Cs2PbSnBr6 (space group I4/mmm) by SevenNet-l3i5 (machine-learned potential) → volume 42 Å3/atom